Q: What does r²SCAN+SOC give for Pb incorporated on the Ta sublattice (PbTa) (site 1 of 2) in WTa2TiN4 [P3m1] (1 in every 8 substituted)?
A: The substitutional energy is 7.17 eV.

Q: What does DFT-r2SCAN give for Sb incorporated on the Ge sublattice (SbGe) in Y8CGe3Te4 [R-3m] (1 in every 6 substituted)?
A: The substitutional energy is -0.65 eV.

Task: estimate the DFT-r2SCAN result for Sn substituting for Sb (site 1 of 2) in Al5As3Sb2 [Cm] (1 in 6).
Answer: substitutional energy 1.44 eV

Task: estimate the PET-OMAD-S (machine-learned potential) result for N incorporated on the S sublattice (NS) (site 2 of 3) in W2NbS3Te3 [Cm] (1 in every 9 substituted) (remark: doubtful: it includes the strain energy of another functional's geometry).
Answer: substitutional energy 1.34 eV

Q: What does r²SCAN+rVV10 give for Te incorporated on the W sublattice (TeW) in tetragonal WO3 [P4/nmm] (1 in every 8 substituted) (remark: doubtful: it includes the strain energy of another functional's geometry)?
A: The substitutional energy is 5.42 eV.

Q: What does DFT-HSE06 give for Sc incorporated on the Hf sublattice (Sc_Hf) (site 2 of 2) in VTa3Hf2C6 [P3m1] (1 in every 8 substituted) (remark: doubtful: it includes the strain energy of another functional's geometry)?
A: The substitutional energy is 0.19 eV.

Q: What does PET-OMat-S (machine-learned potential) give for Si substituting for Ge in Nb4GeC2Sb [P-6m2] (1 in 4)?
A: The substitutional energy is 0.14 eV.

Q: What does PET-OMat-S (machine-learned potential) give for In substituting for Ga in Zr2GaC [R3m] (1 in 7)?
A: The substitutional energy is 0.22 eV.

Task: estimate the PET-OMat-S+D3(BJ) (machine-learned potential) result for K substituting for Na (4-fold site) in Na10SrSn12 [I-43m] (1 in 20).
Answer: substitutional energy -0.06 eV

Task: estimate the SOGGA result for S incorporated on the O sublattice (S_O) (site 1 of 3) in V2CaO6 [C2/m] (1 in every 36 substituted).
Answer: substitutional energy 2.84 eV

Task: estimate the DFT-HSE06 result for In incorporated on the Zn sublattice (InZn) (4-fold site) in AlZn3Ca [I4mm] (1 in every 15 substituted).
Answer: substitutional energy -0.20 eV

Q: What does MACE-MPA-0 (machine-learned potential) give for Ga incorporated on the Ge sublattice (GaGe) in stannite ZnCu2GeSe4 (1 in every 4 substituted)?
A: The substitutional energy is -0.86 eV.

Task: estimate the DFT-r2SCAN result for Zn incorporated on the Al sublattice (ZnAl) (site 2 of 2) in AlInO3 [R3] (1 in every 8 substituted).
Answer: substitutional energy 6.06 eV

Task: estimate the DFT-PBEsol result for As incorporated on the Si sublattice (AsSi) (site 4 of 5) in Si5C7 [Pmm2] (1 in every 20 substituted).
Answer: substitutional energy 3.03 eV

Q: What does DFT-HSE06 give for Ga incorporated on the Al sublattice (GaAl) in AlCu2Ta [P4mm] (1 in every 8 substituted)?
A: The substitutional energy is 0.24 eV.

Q: What does PET-OMat-S+D3(BJ) (machine-learned potential) give for Au substituting for Ta in beta-TaNO [P21/c] (1 in 8)?
A: The substitutional energy is 10.29 eV.

Task: estimate the DFT-r2SCAN result for P incorporated on the Sn sublattice (PSn) (site 2 of 4) in ordered Sn0.4Ge0.2Si0.4 [P1] (1 in every 12 substituted) (remark: doubtful).
Answer: substitutional energy 0.37 eV

Task: estimate the r²SCAN+SOC result for W incorporated on the Ta sublattice (WTa) in Ni9TaSb2 [P4/mmm] (1 in every 4 substituted) (remark: doubtful: it includes the strain energy of another functional's geometry).
Answer: substitutional energy 1.49 eV

Task: estimate the r²SCAN+D3(BJ) result for Zr substituting for Nb (site 2 of 2) in PtTiNb2S8 [P3m1] (1 in 8).
Answer: substitutional energy -1.57 eV

Task: estimate the DFT-r2SCAN result for Pb incorporated on the Mg sublattice (PbMg) in Heusler InNi2Mg [Fm-3m] (1 in every 8 substituted) (remark: doubtful).
Answer: substitutional energy 1.29 eV

Task: estimate the PET-OMat-S (machine-learned potential) result for Ga substituting for Ge in Sr2Pt3Al4Ge [P-4m2] (1 in 4).
Answer: substitutional energy -0.07 eV

Task: estimate the DFT-r2SCAN result for Al incorporated on the Hg sublattice (AlHg) (site 4 of 4) in Hg3Se2Te [Pmm2] (1 in every 12 substituted) (remark: doubtful).
Answer: substitutional energy -1.11 eV

Q: What does MACE-MPA-0 (machine-learned potential) give for In incorporated on the Sn sublattice (InSn) (site 1 of 3) in ordered Sn0.1875Ge0.8125 [Cm] (1 in every 6 substituted)?
A: The substitutional energy is 0.26 eV.

Task: estimate the optB88-vdW result for Si incorporated on the Ga sublattice (SiGa) (site 3 of 3) in AlGa3NP3 [Pmm2] (1 in every 12 substituted) (remark: doubtful: it includes the strain energy of another functional's geometry).
Answer: substitutional energy 0.92 eV

Task: estimate the DFT (LDA) result for Fe incorporated on the Pt sublattice (FePt) in MnP-type PtSi (1 in every 16 substituted) (remark: doubtful: it includes the strain energy of another functional's geometry).
Answer: substitutional energy -0.09 eV

Task: estimate the MACE-MPA-0 (machine-learned potential) result for Li incorporated on the Si sublattice (LiSi) in TaSi2 [P3212] (1 in every 18 substituted).
Answer: substitutional energy 1.07 eV

Q: What does DFT-PBEsol give for Hf incorporated on the Ta sublattice (HfTa) in In2NbTa2Se6 [C2] (1 in every 6 substituted)?
A: The substitutional energy is -0.75 eV.

Task: estimate the DFT-PBEsol result for Zn incorporated on the Ga sublattice (ZnGa) (4-fold site) in Ga3AgAu4Sr2 [C222] (1 in every 9 substituted).
Answer: substitutional energy 0.27 eV

Q: What does DFT-PBEsol give for Cd incorporated on the Si sublattice (CdSi) in orthorhombic ZnCu2SiS4 (1 in every 4 substituted)?
A: The substitutional energy is 1.82 eV.

Task: estimate the BLYP result for Ge substituting for Sn in L12 Pt3Sn [Pm-3m] (1 in 8) (remark: doubtful: it includes the strain energy of another functional's geometry).
Answer: substitutional energy 0.58 eV

Q: What does DFT-PBEsol give for Cu incorporated on the Nb sublattice (CuNb) in NbTe4 [C2/c] (1 in every 6 substituted)?
A: The substitutional energy is 2.75 eV.

Q: What does r²SCAN+SOC give for As substituting for Pt in Pt2Al3 [P-3m1] (1 in 18) (remark: doubtful: it includes the strain energy of another functional's geometry)?
A: The substitutional energy is 3.54 eV.